DFT results

Crystal  Symmetry  Functional  Result
ScAgIn₂ intermetallic  P4/mmm  r2SCAN  mean Bader basin volume (Sc) 12.5 Å³; mean Bader basin volume (Ag) 22.8 Å³; mean Bader basin volume (In) 24.3 Å³
Y6OsI10  P-1  r2SCAN+rVV10  distance to the next valence band 0.06 eV